DFT results

1. bismuth monotelluride (BiTe) (Fm-3m): r2SCAN+rVV10, from the Fermi surface average plasma frequency 10.37 eV
2. scandium gallium sulfide Sc4GaS3 (I4/mmm): linear response in r2SCAN λ 0.22